## gaseous GaH⁻, doublet, anion of: gallium monohydride
ωB97X-D3(BJ) results
remark: more diffuse functions might bind the anion more
charge on the Ga atom from Hirshfeld population analysis (HPA): -0.72 e
charge on the H atom from Hirshfeld population analysis (HPA): -0.28 e
Hirshfeld spin density on Ga: 0.96
Hirshfeld spin density on H: 0.04

## gaseous GaCl3(OMe2)⁺, doublet, cation of: trichloro(dimethyl ether)gallium
ωB97X-D3(BJ) results
charge on the Ga atom from Hirshfeld population analysis (HPA): 0.54 e
least positive chlorine partial atomic charge (Hirshfeld): -0.10 e
most positive chlorine Hirshfeld atomic charge: 0.07 e
Hirshfeld charge on the dimethyl ether ligand: 0.42 e
Hirshfeld spin density on Ga: 0.01
lowest spin population on an individual chlorine atom from Hirshfeld analysis: 0.00

## gaseous GaF3(SMe2), name: (dimethyl sulfide)trifluorogallium
ωB97X-D3(BJ) results
charge on the Ga atom from Hirshfeld population analysis (HPA): 0.56 e
Hirshfeld partial charge on each fluorine atom: -0.32 e
Hirshfeld charge on the dimethyl sulfide ligand: 0.41 e

## gaseous GaCl2I, name: dichloroiodogallium
ωB97X-D3(BJ) results
charge on the Ga atom from Hirshfeld population analysis (HPA): 0.45 e
Hirshfeld partial charge on each chlorine atom: -0.19 e
charge on the I atom from Hirshfeld population analysis (HPA): -0.08 e

## gaseous GaEt2Cl⁺, doublet, cation of: chlorodiethylgallium
ωB97X-D3(BJ) results
charge on the Ga atom from Hirshfeld population analysis (HPA): 0.63 e
least positive Hirshfeld charge on one ethyl ligand: 0.12 e
most positive Hirshfeld charge on one ethyl ligand: 0.34 e
charge on the Cl atom from Hirshfeld population analysis (HPA): -0.09 e
Hirshfeld spin density on Ga: 0.13
lowest Hirshfeld spin population on one ethyl ligand: 0.14

## gaseous GaHF2⁺, doublet, rearranged, cation of: difluorohydridogallium
ωB97X-D3(BJ) results
charge on the Ga atom from Hirshfeld population analysis (HPA): 0.94 e
charge on the H atom from Hirshfeld population analysis (HPA): 0.32 e
least positive fluorine partial atomic charge (Hirshfeld): -0.21 e
most positive fluorine Hirshfeld atomic charge: -0.04 e
Hirshfeld spin density on Ga: 0.82
Hirshfeld spin density on H: 0.01

## gaseous GaCl3(PMe3), name: trichloro(trimethylphosphine)gallium
ωB97X-D3(BJ) results
charge on the Ga atom from Hirshfeld population analysis (HPA): 0.33 e
Hirshfeld partial charge on each chlorine atom: -0.26 e
Hirshfeld charge on the trimethylphosphine ligand: 0.46 e

## gaseous GaCl2(Me-amd)⁺, doublet, cation of: dichloro(N,N'-dimethylacetamidinato)gallium
ωB97X-D3(BJ) results
charge on the Ga atom from Hirshfeld population analysis (HPA): 0.53 e
Hirshfeld partial charge on each chlorine atom: -0.15 e
Hirshfeld charge on the N,N'-dimethylacetamidinato ligand: 0.78 e
Hirshfeld spin density on Ga: 0.01
Hirshfeld spin density on each chlorine atom: 0.00
Hirshfeld spin population on the N,N'-dimethylacetamidinato ligand: 0.98